Simulation summary

barium palladium sulfide (BaPdS2) (space group Cmcm), carriers: electrons / full matrix elements in PBEsol, on HSE06's bands / electron mobility from full matrix elements: 27 cm²/(V s)
rubidium niobate (space group P4mm) / full matrix elements in PBEsol, on HSE06's bands / electron mobility from full matrix elements: 24 cm²/(V s)
CaMg5P4 (space group P-3m1) / full matrix elements in PBEsol, on HSE06's bands / electron mobility from full matrix elements: 68 cm²/(V s) / hole mobility from full matrix elements: 82 cm²/(V s)
digallium trisulfide (space group Imm2) / full matrix elements in PBEsol, on HSE06's bands / electron mobility from full matrix elements: 190 cm²/(V s)
barium praseodymium palladium oxide (BaPr2PdO5) (space group P4/mbm) / full matrix elements in PBEsol, on HSE06's bands / electron mobility from full matrix elements: 1.7 cm²/(V s)
BeZnSi2As4 (space group I-4) / full matrix elements in PBEsol, on HSE06's bands / electron mobility from full matrix elements: 440 cm²/(V s)
cesium hydrogen sulfide (space group I4/m) / full matrix elements in PBEsol, on HSE06's bands / electron mobility from full matrix elements: 16 cm²/(V s)
barium trisulfide (space group P-42_1m) / full matrix elements in PBEsol, on HSE06's bands / electron mobility from full matrix elements: 21 cm²/(V s)
sodium niobium sulfide (NaNbS2) (space group P6_3/mmc), carriers: electrons / full matrix elements in PBEsol, on HSE06's bands / electron mobility from full matrix elements: 110 cm²/(V s)
Cd2ZnSe3 (space group Imm2) / full matrix elements in PBEsol, on HSE06's bands / electron mobility from full matrix elements: 870 cm²/(V s)
silver zinc indium sulfide (AgZn2InS4) (space group I-42m) / full matrix elements in PBEsol, on HSE06's bands / electron mobility from full matrix elements: 490 cm²/(V s)